First-principles data

[r2SCAN meta-GGA] Ca2MgCu3 (R-3m): states at the Fermi level = 0.49 per eV per atom
[r2SCAN meta-GGA] ZrFeNi (Imma): states at the Fermi level = 0.91 per eV per atom
[r2SCAN meta-GGA] La2AgZn4Al3 (P-4m2): states at the Fermi level = 0.39 per eV per atom
[r2SCAN meta-GGA] Fe3Ni7Pd2 (C2/m): states at the Fermi level = 0.87 per eV per atom
[r2SCAN meta-GGA] Sc6InBi (P4/mmm): states at the Fermi level = 0.68 per eV per atom
[r2SCAN meta-GGA] Ta3MnB7 (Cmcm): states at the Fermi level = 0.28 per eV per atom
[r2SCAN+U] PuCm2O6 (P-3m1): states at the Fermi level = 0.30 per eV per atom
[r2SCAN meta-GGA] Ru4IrGa5 (P4/mmm): states at the Fermi level = 0.69 per eV per atom